Simulation summary

## regular Si-Si bond site in the near-interface region of SiO2 on (001)-oriented Si0.5Ge0.5 pseudomorphically strained to Si, 1.6 Å into the Si0.5Ge0.5 from interface 1, at a site bonded to 1 Ge + 1 O + 2 Si
HISS results
remark: one site in one model; shallow levels aren't counted
thermodynamically stable charge state for all Fermi levels in the Si0.5Ge0.5 gap: 0.00 e